With a mean-field microkinetic model on RPBE//rev-vdW-DF2 (worse than guessing on published processes), we obtain for thermally driven ALD of CoSi2 by successive exposure of the mixed cobalt/silicon-terminated CoSi2(110) surface to Co(tmeda)Cl2, SiHCl3 and H2 (doses: 10 Pa for 2 s then 100 Pa for 10 s then 100 Pa for 10 s, with 5 s purges, tmeda: tetramethylethylenediamine) (remark: this model missed its lab check; growth from the precursor alone may be false; the model has no sink for the precursor's carbon, so any that stays limits growth; some by-products' volatility is assumed; etching; that may be false, as this functional puts deposition too far uphill; etching may be this functional's error) a net Co growth per cycle (300 °C) of -0.39 atoms/nm² and a net Si growth per cycle (300 °C) of -0.78 atoms/nm².